DFT results

Task: estimate the r²SCAN+rVV10 result for the Pt(111)/wz-Al$_{0.67}$Sc$_{0.33}$N(0001)/Pt(111) heterostructure under short-circuit conditions (8 cation planes thick, ordered alloy with zigzag chains of the rarer cation, fcc Pt strained to fit the film, abrupt single-domain model, with 1/3 N added for each outermost cation at its top interface, polarized toward the top interface, at the interface that the polarization points toward) (remark: not checked against measurements).
Answer: areal number density of film Sc to electrode Pt contacts 10.9 per nm², shortest distance from a film scandium atom to an electrode platinum atom 2.99 Å and mean separation of film Sc and electrode Pt atoms in contact across the interface 3.02 Å